At the r2SCAN+D3(BJ) level, C14H16Cl2N2O6 [P-1] shows a theoretical band gap of 1.63 eV.